| Formula | Symmetry | System | Functional | Remark | Result |
|---|---|---|---|---|---|
| GaMn2Ge | No. 107 | (100) face, 5.4 Å film | MACE-MPA-0 (machine-learned potential) | - | surface formation energy 1.49 J/m^2 |
| Sn4PtS10 | P-3m1 | Sb substituting for S (site 3 of 5), 1 in 30 | M08-HX | doubtful | calculated largest gap near EF 0.885 eV; total magnetization of the cell 0.000 Bohr magnetons; largest local magnetic moment (spin contribution) 0.000 Bohr magnetons |
| InNaK2As2 | No. 15 | point defect Ge_As, 1 in 8 | evGW@r2SCAN | - | calculated largest gap near EF 0.627 eV; calculated E_LUMO − E_HOMO 0.627 eV |
| Al2NbTi | No. 123 | point defect V_Nb[0], 32-atom cell | DFT-PBEsol | - | electronic density of states near the Fermi level (within about 0.4 eV) 0.640 states/eV per atom |
| BiSbSTe2 | No. 8 | - | optB88-vdW | - | conduction-band effective mass 0.22 mₑ |
| Sr3P2 | No. 164 | (10-10) face, 13.2 Å film | DFT (r2SCAN) | - | valence band maximum below the vacuum level 3.34 eV |
| FeB | No. 63 | point defect Rh_Fe, 1 in 12 | DFT (r2SCAN) | - | electronic density of states near the Fermi level (within about 0.4 eV) 0.448 states/eV per atom; DOS spin polarization near EF -47.32 %; total magnetization of the cell 21.89 Bohr magnetons; largest local magnetic moment (spin contribution) 2.241 Bohr magnetons |
| Rb2TeSeS4 | P1 | - | hybrid DFT (HSE06) | - | calculated band gap 2.07 eV |